formula, theory, remark, result
isolated Fe adatom on Fe(110), transition-state theory on RPBE, the same calculation in r2SCAN+rVV10 missed its lab check on barriers, k_hop per path along the easiest direction (T = 25 °C) 1.9e+08 s⁻¹; k_hop per path along the easiest direction (T = 100 °C) 1.2e+09 s⁻¹; k_hop per path along the easiest direction (T = 250 °C) 9.7e+09 s⁻¹; k_hop per path along the easiest direction (T = 400 °C) 3.1e+10 s⁻¹
single Co adatom on Ta(110) with 0.25 ML Cu substituted into the top layer, transition-state theory on RPBE with r2SCAN+rVV10's prefactor, "not checked against measurements; the adatom is metastable, as it's lower once it enters or rearranges the surface; functionals disagree on its spin; the added element's arrangement is assumed", k_hop per path along the easiest direction (T = 25 °C) 1.1 s⁻¹; k_hop per path along the easiest direction (T = 100 °C) 390 s⁻¹; k_hop per path along the easiest direction (T = 250 °C) 310000 s⁻¹; k_hop per path along the easiest direction (T = 400 °C) 1.3e+07 s⁻¹
isolated Al adatom on Pt(111) under 3% biaxial tensile strain, transition-state theory on PBEsol, not checked against measurements, k_hop per path along the easiest direction (T = 25 °C) 1.3e+08 s⁻¹; k_hop per path along the easiest direction (T = 100 °C) 1.1e+09 s⁻¹; k_hop per path along the easiest direction (T = 250 °C) 1.2e+10 s⁻¹; k_hop per path along the easiest direction (T = 400 °C) 4.8e+10 s⁻¹
single Cu adatom on Al(111) with 0.25 ML Zn substituted into the top layer, transition-state theory on PBEsol with r2SCAN+rVV10's prefactor, not checked against measurements; the added element's arrangement is assumed, k_hop per path along the easiest direction (T = 25 °C) 2.5e+09 s⁻¹; k_hop per path along the easiest direction (T = 100 °C) 1e+10 s⁻¹; k_hop per path along the easiest direction (T = 250 °C) 5.3e+10 s⁻¹; k_hop per path along the easiest direction (T = 400 °C) 1.3e+11 s⁻¹
"isolated Si atom adsorbed on diamond(111) capped by a full monolayer of H, one per top C atom", transition-state theory on r2SCAN+rVV10, "this method missed its lab check on barriers; the prefactor is assumed, and may be tenfold off; only a scale, as the barrier is under 3 kT", k_hop per path along the easiest direction (T = 100 °C) 3.9e+11 s⁻¹; k_hop per path along the easiest direction (T = 250 °C) 1.3e+12 s⁻¹; k_hop per path along the easiest direction (T = 400 °C) 2.7e+12 s⁻¹
a single Pt adatom on Zr(0001), transition-state theory on PBEsol, the same calculation in r2SCAN+rVV10 missed its lab check on barriers, k_hop per path along the easiest direction (T = 25 °C) 5.4e+06 s⁻¹; k_hop per path along the easiest direction (T = 100 °C) 7.4e+07 s⁻¹; k_hop per path along the easiest direction (T = 250 °C) 1.5e+09 s⁻¹; k_hop per path along the easiest direction (T = 400 °C) 7.6e+09 s⁻¹
a single Co adatom on Ru(0001) under 1.5% of biaxial compression, transition-state theory on PBEsol with r2SCAN+rVV10's prefactor, not checked against measurements, k_hop per path along the easiest direction (T = 25 °C) 3.4e+07 s⁻¹; k_hop per path along the easiest direction (T = 100 °C) 3.2e+08 s⁻¹; k_hop per path along the easiest direction (T = 250 °C) 4.2e+09 s⁻¹; k_hop per path along the easiest direction (T = 400 °C) 1.7e+10 s⁻¹
lone Ti adatom on 1.5% biaxially compressed Co(0001), transition-state theory on r2SCAN+rVV10 with RPBE's prefactor, not checked against measurements, k_hop per path along the easiest direction (T = 25 °C) 5.9e+10 s⁻¹; k_hop per path along the easiest direction (T = 100 °C) 1.3e+11 s⁻¹
Zn/W(110) (single adatom), transition-state theory on RPBE with r2SCAN+rVV10's prefactor, the same calculation in r2SCAN+rVV10 missed its lab check on barriers, k_hop per path along the easiest direction (T = 25 °C) 4.7e+08 s⁻¹; k_hop per path along the easiest direction (T = 100 °C) 2.5e+09 s⁻¹; k_hop per path along the easiest direction (T = 250 °C) 1.7e+10 s⁻¹; k_hop per path along the easiest direction (T = 400 °C) 5e+10 s⁻¹
N/Rh(111) (single adatom), transition-state theory on RPBE with PBEsol's prefactor, the same calculation in r2SCAN+rVV10 missed its lab check on barriers, k_hop per path along the easiest direction (T = 25 °C) 48 s⁻¹; k_hop per path along the easiest direction (T = 100 °C) 9100 s⁻¹; k_hop per path along the easiest direction (T = 250 °C) 3.6e+06 s⁻¹; k_hop per path along the easiest direction (T = 400 °C) 1e+08 s⁻¹
a single Mo adatom on monolayer 1T-ZrS2, transition-state theory on HSE06//r2SCAN+rVV10 with r2SCAN+rVV10's prefactor, the same calculation in r2SCAN+rVV10 missed its lab check on barriers; assumes that the spin changes freely along the path, k_hop per path along the easiest direction (T = 25 °C) 1.3e-14 s⁻¹; k_hop per path along the easiest direction (T = 100 °C) 3e-09 s⁻¹; k_hop per path along the easiest direction (T = 250 °C) 0.0039 s⁻¹; k_hop per path along the easiest direction (T = 400 °C) 9.4 s⁻¹
lone magnesium adatom on monolayer MoTe2, transition-state theory on HSE06//r2SCAN+rVV10 with r2SCAN+rVV10's prefactor, "the same calculation in r2SCAN+rVV10 missed its lab check on barriers; only a scale, as the barrier is under 3 kT", k_hop per path along the easiest direction (T = 25 °C) 7.1e+11 s⁻¹; k_hop per path along the easiest direction (T = 100 °C) 9.7e+11 s⁻¹; k_hop per path along the easiest direction (T = 250 °C) 1.4e+12 s⁻¹; k_hop per path along the easiest direction (T = 400 °C) 1.7e+12 s⁻¹
isolated Ag adatom on Ir(111) under 3% biaxial tensile strain, transition-state theory on PBEsol with r2SCAN+rVV10's prefactor, "not checked against measurements; only a scale, as the barrier is under 3 kT", k_hop per path along the easiest direction (T = 250 °C) 8e+10 s⁻¹; k_hop per path along the easiest direction (T = 400 °C) 1.5e+11 s⁻¹
single Co adatom on Cu(111) with 0.25 ML Sb substituted into the top layer, transition-state theory on r2SCAN+rVV10, not checked against measurements; the added element's arrangement is assumed, k_hop per path along the easiest direction (T = 25 °C) 9.3e+06 s⁻¹; k_hop per path along the easiest direction (T = 100 °C) 1.1e+08 s⁻¹; k_hop per path along the easiest direction (T = 250 °C) 1.9e+09 s⁻¹; k_hop per path along the easiest direction (T = 400 °C) 9.4e+09 s⁻¹
isolated Y adatom on a 1T-SnS2 monolayer, transition-state theory on rev-vdW-DF2, "the same calculation in r2SCAN+rVV10 missed its lab check on barriers; the prefactor is assumed, and may be tenfold off", k_hop per path along the easiest direction (T = 25 °C) 2.2e-06 s⁻¹; k_hop per path along the easiest direction (T = 100 °C) 0.014 s⁻¹; k_hop per path along the easiest direction (T = 250 °C) 340 s⁻¹; k_hop per path along the easiest direction (T = 400 °C) 95000 s⁻¹
Ge/Ti(0001) (single adatom), transition-state theory on RPBE, "the same calculation in r2SCAN+rVV10 missed its lab check on barriers; the prefactor is assumed, and may be tenfold off", k_hop per path along the easiest direction (T = 25 °C) 2.9e+10 s⁻¹; k_hop per path along the easiest direction (T = 100 °C) 1.1e+11 s⁻¹; k_hop per path along the easiest direction (T = 250 °C) 5.1e+11 s⁻¹
Cl_1 on clean ZrN(100), transition-state theory on rev-vdW-DF2 with r2SCAN+rVV10's prefactor, "the same calculation in r2SCAN+rVV10 missed its lab check on barriers; the saddle is unconfirmed; the program warned about an electronic state; only a scale, as the barrier is under 3 kT", k_hop per path along the easiest direction (T = 400 °C) 7.1e+10 s⁻¹
lone iron adatom on monolayer MoSe2, transition-state theory on HSE06//r2SCAN+rVV10 with r2SCAN+rVV10's prefactor, the same calculation in r2SCAN+rVV10 missed its lab check on barriers; assumes that the spin changes freely along the path, k_hop per path along the easiest direction (T = 25 °C) 3.5e+11 s⁻¹; k_hop per path along the easiest direction (T = 100 °C) 7.6e+11 s⁻¹
isolated Al adatom on a 1T-HfSe2 monolayer, transition-state theory on r2SCAN+rVV10, "this method missed its lab check on barriers; may depend on the cell and k-mesh; only a scale, as the barrier is under 3 kT", k_hop per path along the easiest direction (T = 400 °C) 1.6e+11 s⁻¹
single Co adatom on Mo(110) with 0.25 ML Ga substituted into the top layer, transition-state theory on PBEsol with r2SCAN+rVV10's prefactor, not checked against measurements; the added element's arrangement is assumed, k_hop per path along the easiest direction (T = 25 °C) 0.033 s⁻¹; k_hop per path along the easiest direction (T = 100 °C) 19 s⁻¹; k_hop per path along the easiest direction (T = 250 °C) 26000 s⁻¹; k_hop per path along the easiest direction (T = 400 °C) 1.5e+06 s⁻¹
a single Pt adatom on Au(111), transition-state theory on r2SCAN+rVV10, "this method missed its lab check on barriers; only a scale, as the barrier is under 3 kT", k_hop per path along the easiest direction (T = 400 °C) 1.2e+11 s⁻¹
"a single Ga adatom on Si(111), with one H on each top Si atom", transition-state theory on rev-vdW-DF2 with r2SCAN+rVV10's prefactor, the same calculation in r2SCAN+rVV10 missed its lab check on barriers, k_hop per path along the easiest direction (T = 25 °C) 6.2e+10 s⁻¹
Co/Re(0001) (single adatom), transition-state theory on PBEsol with r2SCAN+rVV10's prefactor, the same calculation in r2SCAN+rVV10 missed its lab check on barriers, k_hop per path along the easiest direction (T = 25 °C) 4.3e+06 s⁻¹; k_hop per path along the easiest direction (T = 100 °C) 6.4e+07 s⁻¹; k_hop per path along the easiest direction (T = 250 °C) 1.4e+09 s⁻¹; k_hop per path along the easiest direction (T = 400 °C) 7.7e+09 s⁻¹
single N atom on pristine α-Al2O3(0001), transition-state theory on HSE06//r2SCAN+rVV10, "the same calculation in r2SCAN+rVV10 missed its lab check on barriers; assumes that the spin changes freely along the path; the prefactor is assumed, and may be tenfold off", k_hop per path along the easiest direction (T = 25 °C) 0.030 s⁻¹; k_hop per path along the easiest direction (T = 100 °C) 28 s⁻¹; k_hop per path along the easiest direction (T = 250 °C) 75000 s⁻¹; k_hop per path along the easiest direction (T = 400 °C) 6.4e+06 s⁻¹